First-principles data

compound	symmetry	system	functional	remark	result	expt.
monoclinic YWN3	Pm, no. 6	-	PBEsol	doubtful	average high-frequency dielectric constant 9.477; orientationally averaged refractive index in the long-wavelength limit 3.079	-
monoclinic Zn5NiO6	C2/m, no. 12	+4.5% shear strain between [100] and [010]	PBEsol	without LO-TO splitting	maximum zone-center phonon frequency (no LO-TO splitting) 501 cm^-1	-
orthorhombic ScAgIn	Amm2, no. 38	-	PET-OMat-S (machine-learned potential)	-	Hill shear modulus 33.09 GPa; Young's modulus E in the Hill approximation 86.02 GPa; highest zone-center phonon frequency of the computed cell 201.7 cm^-1; ν (Hill average) 0.300; polycrystalline P-wave velocity 4.075 km s⁻¹; transverse wave speed cT in a polycrystalline solid 2.180 km s⁻¹	-
wurtzite indium phosphide	-	+1.5% uniaxial strain along [1-100], other dimensions held	GFN1-xTB (tight binding)	-	strain energy 1.830 meV atom⁻¹; uniaxial stress (tension positive) 1.487 GPa	-
orthorhombic CaYAgTe3	Cmcm, no. 63	-	r²SCAN+D3(BJ)-ATM	doubtful	static dielectric constant κ 18.9	-
trigonal Fe5Ge	P-3m1, no. 164	-	WC	-	N(E) within ~0.2 eV of EF 0.899 states/eV per atom; spin polarization near EF -20.85 %; largest atomic spin magnetic moment 2.469 Bohr magnetons	-
orthorhombic AlCoRhNi	Pmmm, no. 47	-	AM05+SOC	-	total magnetic moment per atom 0.50 μB per atom	-
orthorhombic LaInSe2	Pmn21, no. 31	-	r2SCAN	-	frequency of the lowest Γ-point optical mode (negative values denote imaginary frequencies) 39.25 cm^-1	-
trigonal BaBeSbH	P3m1, no. 156	-	r2SCAN	-	ρ 5.204 g/cm3; average distance from each atom to its closest neighbor 2.026 Å; a 4.372 Å; c lattice constant 5.188 Å; average Ba-site bond length (3 nearest neighbors) 2.614 Å	-
trigonal ordered Sn0.25Si0.75	P-3m1, no. 164	+1.5% uniaxial strain along [0001]	HSE06	-	calculated direct band gap 0.693 eV	-
hexagonal dinickel silicide	-	-	PBEsol+SOC	-	N(E) within ~0.2 eV of EF 0.564 states/eV per atom	-
c-boron phosphide	-	-1% biaxial strain in the (110) plane	r2SCAN	-	calculated bandgap energy 1.30 eV	unstrained BP (F-43m): band gap = 2.02 eV
monoclinic ordered CdGeAs0.5P1.5	C2, no. 5	+1% uniaxial strain along [100]	r2SCAN	-	calculated direct band gap 0.927 eV	-
antiperovskite Sc3TlC	-	-	HSE06	-	calculated bandgap energy 0.00 eV	-
tetragonal Cs2BeO2	I4/mmm, no. 139	-	r2SCAN	-	mean atomic volume 24.4 Å^3/atom	-
TiAl2Si	Cmcm	-	PBEsol	without LO-TO splitting	maximum zone-center phonon frequency (no LO-TO splitting) 428 cm^-1	-
ZnCd4S2Se3	Imm2	-	r2SCAN	without LO-TO splitting	maximum zone-center phonon frequency (no LO-TO splitting) 286 cm^-1	-
monoclinic NbAsP	C2/m, no. 12	+2.4% shear strain between [001] and [010]	SevenNet-0 (machine-learned potential)	without LO-TO splitting	maximum zone-center phonon frequency (no LO-TO splitting) 287 cm^-1	-
TaNbPt2	C2/m	-	PBEsol	without LO-TO splitting	maximum zone-center phonon frequency (no LO-TO splitting) 232 cm^-1	-
orthorhombic Ca2Ag2Al	Immm, no. 71	-	PET-OMAD-S (machine-learned potential)	-	Hill shear modulus 21.28 GPa; Young's modulus E in the Hill approximation 56.07 GPa; ν (Hill average) 0.317; polycrystalline P-wave velocity 4.151 km s⁻¹; transverse wave speed cT in a polycrystalline solid 2.148 km s⁻¹; Debye characteristic temperature from elastic data 250.8 K	-
tetragonal Ba2SrLa3Ca6	I4mm, no. 107	-	HISS	-	N(E) within ~0.4 eV of EF 1.167 states/eV per atom	-
SrAg2Ga	R-3m	-	HSE06	-	mean atomic volume 25.1 Å^3/atom	-
orthorhombic Ca3S2Se	Immm, no. 71	-	GW (G0W0 from HSE06)	-	calculated bandgap energy 4.11 eV	-
monoclinic HfSn2S5Se	Cm, no. 8	-4.5% uniaxial strain along [001], other dimensions held	r²SCAN+D3(BJ)	-	strain energy 10.08 meV atom⁻¹; uniaxial stress (tension positive) -3.311 GPa	-
rocksalt cadmium oxide	-	+1.6% biaxial strain in the (001) plane, other dimensions held	WC	-	N(E) within ~0.2 eV of EF 0.240 states/eV per atom; ⟨vF⟩ 2.219 10⁵ m/s	-
orthorhombic ordered Sn0.4Si0.1Ge0.5	Imm2, no. 44	-	r2SCAN	-	frequency of the lowest Γ-point optical mode (negative values denote imaginary frequencies) 40.33 cm^-1	-
rhombohedral Ti3S3Se2Te	R3, no. 146	+2.4% uniaxial strain along [0001]	HSE06+D3(BJ)	-	mean atomic volume 20.3 Å^3/atom	-
triclinic CsMgBeF5	P1, no. 1	-	HSE06	-	calculated bandgap energy 8.22 eV	-
orthorhombic ordered Cd0.5Hg0.5Se0.5Te0.5	I212121, no. 24	-	HSE06	-	calculated direct band gap 0.558 eV	-
rhombohedral LiSc2TaO6	R3, no. 146	+0.75% biaxial strain in the (0001) plane	r2SCAN	-	strain energy 1.310 meV atom⁻¹; mean biaxial stress (tension positive) 2.404 GPa	-
monoclinic ordered Sc0.5Ga0.5N	Cm, no. 8	+2% uniaxial strain along [010]	PET-OMAD-S (machine-learned potential)	-	strain energy 2.657 meV atom⁻¹; uniaxial stress (tension positive) 3.382 GPa	-
orthorhombic ZrTiCu	Imma, no. 74	-	HISS	-	calculated bandgap energy 0.00 eV	-